rev-vdW-DF2 run on TeAsI in C2/m, no. 12 finished: electron effective mass = 0.20 m₀
DFT (LDA) run on ordered Ag₂Si₀.₅Ge₀.₅S₃ in Cm, no. 8, at 4 GPa finished: electron effective mass = 0.23 m₀
DFT-PBEsol run on CsO2Cl in Cmcm, -1.5% biaxial strain in the (100) plane finished: electron effective mass = 0.79 m₀
EV93 run on sulphur dioxide in Aea2, no. 41, at 6 GPa finished: electron effective mass = 1.79 m₀
DFT-r2SCAN run on brownmillerite-type In₂Sr₂O₅, biaxially strained by +1.6% in the (100) plane, cell otherwise fixed finished: electron effective mass = 0.31 m₀
DFT-PBEsol run on lanthanum(III) telluride in Fddd, no. 70 finished: electron effective mass = 0.40 m₀
DFT-r2SCAN run on ordered Cs₂Rb₀.₅K₀.₅P in P6̄2m, no. 189 finished: electron effective mass = 0.21 m₀
optB88-vdW run on B2 magnesium oxide, at 12 GPa finished: electron effective mass = 0.28 m₀
rVV10 run on C₄H₉PO₄Se in Pc, no. 7 (remark: doubtful) finished: electron effective mass = 2.22 m₀
DFT-PBEsol run on zinc oxide in P3m1, no. 156, +3.6% biaxial strain parallel to (0001) finished: electron effective mass = 0.12 m₀; vs experiment: unstrained ZnO (phase not stated): electron mass = 0.24 m_e (single crystal, bare mass, magnetic field perpendicular to c, cyclotron resonance)
DFT-PBEsol run on ordered Mg₀.₂Zn₀.₈S₀.₂Te₀.₈ in I4̄m2, no. 119, ε_[110] = +4.5%, uniaxial finished: electron effective mass = 0.11 m₀
DFT-r2SCAN run on wurtzite-stannite copper zinc germanium selenide (remark: doubtful: the gap is so narrow that the bands may be inverted) finished: electron effective mass = 0.06 m₀
DFT-r2SCAN run on NiSrSb₂O₆ in R3, no. 146, same cell size and shape as SrPdSb₂O₆ (remark: doubtful) finished: electron effective mass = 2.83 m₀
DFT-PBEsol run on LuY₂Mg₃N₃O₃ in C2/m, no. 12 finished: electron effective mass = 0.22 m₀
DFT-r2SCAN run on ordered Cu₂ZnSi₀.₅Ge₀.₅S₄ in C2, no. 5, ε_[010] = +2%, uniaxial finished: electron effective mass = 0.25 m₀
DFT-r2SCAN run on Cs₃SbF₆ in R3, no. 146, same cell size and shape as Rb₃SbF₆ finished: electron effective mass = 1.22 m₀
DFT-PBEsol run on GaAuClBr₃ in P1, no. 1 finished: electron effective mass = 0.48 m₀
DFT-HSE06 run on Ge6SSe3Te2 in P3m1 finished: electron effective mass = 0.25 m₀
BLYP run on ZrO2 in Pca21 (remark: doubtful) finished: electron effective mass = 1.32 m₀
TASK run on Cs₂PtBi₂ intermetallic in Cmcm, no. 63 finished: electron effective mass = 0.65 m₀
TASK run on mercury tungstate in Cmcm, no. 63 finished: electron effective mass = 0.50 m₀
DFT-PBEsol run on ordered Mg₀.₆Zn₀.₄Te in Cm, no. 8, same cell size and shape as Cd₃Zn₂Te₅ finished: electron effective mass = 0.13 m₀
SCAN run on barium strontium lead telluride Ba₂SrPbTe₄ in P2/m, no. 10 (remark: doubtful) finished: electron effective mass = 0.41 m₀
DFT-r2SCAN run on W3CrO12 in Cm, at 15 GPa (remark: doubtful) finished: electron effective mass = 1.43 m₀